DFT results

Cu₅NiSn₂ in No. 25 by LAK => density of states within about 0.2 eV of the Fermi level 0.330 states/eV per atom
VAlN in No. 129 by PET-MAD-S 1.6 (machine-learned potential) (remark: without LO-TO splitting) => highest zone-center phonon frequency 576 cm-1
MgZnSe2 in P4/mmm by PBE => bulk modulus 65 GPa
RuIr in No. 221 by PBE => density 16.54 g/cm³, mean distance to the nearest neighbour 2.674 Å, lattice constant a 3.088 Å, mean distance from the Ir site to its 8 nearest neighbours 2.674 Å